Calculated properties

Task: estimate the PBEsol, quasi-harmonic to first order result for Lu2Ni3B6 (space group Cmmm, no. 65).
Answer: mean linear thermal expansivity at 300 K calculated with the PBEsol functional 7.7 ppm/K, mean linear CTE (300–1000 K, PBEsol) 9.3 ppm/K, average Grüneisen parameter at 300 K (PBEsol) 1.52 and thermal pressure coefficient αK_T at 300 K (PBEsol) 4.67 MPa/K